{"formula": "monoclinic hafnium oxide", "sg": "P2_1/c", "case": "Mo_{i}, net spin 2 μB at charge +4 and 1 μB at charge +3", "xc": "r²SCAN", "remark": "the spin is unsure; an unsure charge correction; such energies were too low in their lab check", "vertical transition energy for radiative electron capture, initial charge state +4 [eV]": 2.51, "vertical optical ionization energy, electron to the conduction band, initial charge state +3 [eV]": 4.07}
{"formula": "beta-silicon nitride", "sg": "P6_3/m", "case": "Pd_{Si}, net spin 1 μB at charge +1 and 2 μB at charge 0", "xc": "HISS", "remark": "the spin is unsure; such values missed their lab check", "vertical transition energy for radiative electron capture, initial charge state +1 [eV]": 5.48, "vertical optical ionization energy, hole to the valence band, initial charge state +1 [eV]": 1.14}
{"formula": "4H-silicon carbide", "case": "(H_{i}–N_{C}) defect complex, on the quasi-cubic site of C, net spin 1 μB at charge +1 and 0 μB at charge 0", "xc": "DD-r²SCAN", "remark": "one charge is never the lowest (negative U); such values missed their lab check", "vertical transition energy for radiative electron capture, initial charge state +1 [eV]": 2.03, "vertical optical ionization energy, hole to the valence band, initial charge state +1 [eV]": 1.47}
{"formula": "sapphire (alumina)", "case": "Ca_{Al}, net spin 3 μB at charge +2 and 2 μB at charge +1", "xc": "r²SCAN", "remark": "the spin is unsure; one charge would lose its carrier to a band; such energies were too low in their lab check", "vertical transition energy for radiative electron capture, initial charge state +2 [eV]": 6.84, "vertical optical ionization energy, hole to the valence band, initial charge state +2 [eV]": 0.31}
{"formula": "silicon-I", "case": "(v_{Si}–v_{Si}) defect complex, net spin 0 μB at charge 0 and 1 μB at charge -1", "xc": "r²SCAN", "remark": "may be a broken-symmetry spin state; the spin is unsure; such energies were too low in their lab check", "vertical transition energy for radiative electron capture, initial charge state 0 [eV]": 0.14, "vertical optical ionization energy, electron to the conduction band, initial charge state -1 [eV]": 0.43, "vertical emission energy for recombination of a valence band hole with the defect in charge state -1 [eV]": 0.35, "vertical optical ionization energy, hole to the valence band, initial charge state 0 [eV]": 0.64}
{"formula": "zinc-blende SiGe", "sg": "F-43m", "case": "Sb on Si's site next to a vacancy of Ge, an ordered alloy, net spin 1 μB at charge 0 and 0 μB at charge -1", "xc": "HSE06", "remark": "the same atoms are lower as another defect; may be a broken-symmetry spin state; it has rearranged away from the named sites; a lower electronic state was found; such energies were too low in their lab check", "vertical transition energy for radiative electron capture, initial charge state 0 [eV]": 0.28, "vertical optical ionization energy, electron to the conduction band, initial charge state -1 [eV]": 0.79, "vertical emission energy for recombination of a valence band hole with the defect in charge state -1 [eV]": 0.31, "vertical optical ionization energy, hole to the valence band, initial charge state 0 [eV]": 0.81}
{"formula": "wurtzite GaN", "sg": "P63mc", "case": "Cd on Ga's site, net spin 1 μB at charge 0 and 0 μB at charge -1", "xc": "DD-r²SCAN", "remark": "such values missed their lab check", "vertical transition energy for radiative electron capture, initial charge state 0 [eV]": 2.48, "vertical optical ionization energy, hole to the valence band, initial charge state 0 [eV]": 1.21}
{"formula": "m-zirconia", "case": "Si_{Zr}, net spin 0 μB at charge 0 and 1 μB at charge -1, in a metastable form at charge 0", "xc": "HSE06", "remark": "the host also self-traps holes; such energies were too low in their lab check", "vertical emission energy for recombination of a valence band hole with the defect in charge state -1 [eV]": 2.51}
{"formula": "alpha-quartz silica", "sg": "P3_221", "case": "Hg_{Si}, net spin 0 μB at charge 0 and 1 μB at charge -1, in a metastable form at charge -1", "xc": "DD-r²SCAN", "remark": "a lower electronic state was found; such values missed their lab check", "vertical transition energy for radiative electron capture, initial charge state 0 [eV]": 0.54, "vertical optical ionization energy, electron to the conduction band, initial charge state -1 [eV]": 9.86, "vertical emission energy for recombination of a valence band hole with the defect in charge state -1 [eV]": 0.72, "vertical optical ionization energy, hole to the valence band, initial charge state 0 [eV]": 10.04}
{"formula": "carbon", "sg": "Fd-3m", "case": "Ga_{C}, net spin 1 μB at charge 0 and 0 μB at charge -1", "xc": "DD-r²SCAN", "remark": "such values missed their lab check", "vertical transition energy for radiative electron capture, initial charge state 0 [eV]": 4.20, "vertical optical ionization energy, electron to the conduction band, initial charge state -1 [eV]": 4.69, "vertical emission energy for recombination of a valence band hole with the defect in charge state -1 [eV]": 0.90, "vertical optical ionization energy, hole to the valence band, initial charge state 0 [eV]": 1.38}
{"formula": "diamond-cubic Ge", "sg": "Fd-3m", "case": "N on Ge's site, net spin 0 μB at charge +1 and 1 μB at charge 0", "xc": "HSE06", "remark": "such energies were too low in their lab check", "vertical transition energy for radiative electron capture, initial charge state +1 [eV]": 0.45, "vertical optical ionization energy, electron to the conduction band, initial charge state 0 [eV]": 0.51, "vertical emission energy for recombination of a valence band hole with the defect in charge state 0 [eV]": 0.28, "vertical optical ionization energy, hole to the valence band, initial charge state +1 [eV]": 0.34}
{"formula": "monoclinic gallium oxide", "case": "N_{i}, net spin 1 μB at charge +2 and 2 μB at charge +1, in a metastable form at charge +2", "xc": "DD-r²SCAN", "remark": "such values missed their lab check", "vertical transition energy for radiative electron capture, initial charge state +2 [eV]": 1.78, "vertical optical ionization energy, electron to the conduction band, initial charge state +1 [eV]": 5.41}